With r2SCAN+SOC, we obtain for the (10$\bar{1}$0) face of Ag$_6$LaBa$_2$ (space group P6/mmm) (14.4 Å film) a density of states within about 0.2 eV of the Fermi level of 0.631 states/eV per atom.
With GGA-PBEsol, we obtain for Rh$_3$PtRu$_8$ (space group P1) (close pair) a density of states within about 0.4 eV of the Fermi level of 0.981 states/eV per atom and an interaction energy of the pair (negative for attraction) of -0.021 eV.